{"formula": "Ti-substituted ZnO (P63mc, Zn-site dopant fraction 6.25%, dopant concentration 2.6×10²¹ cm⁻³)", "case": "periodic array of neutral dopants, at the undoped r2SCAN lattice, site symmetry m, no spin-orbit coupling", "xc": "LAK on r²SCAN geometries", "remark": "not checked against measurements; another form is close in energy, and other methods may prefer it", "Ti d-band center (minority spin, in the conduction band) relative to the valence band maximum [eV]": 4.27, "bottom of the minority-spin Ti d level in the conduction band above the valence band edge [eV]": 3.94, "top of the minority-spin Ti d level in the conduction band above the valence band edge [eV]": 4.54, "filling fraction of the minority-spin Ti d level resonant with the conduction band [%]": 0.0, "minority-spin Ti d conduction-band level weight on Ti [%]": 75}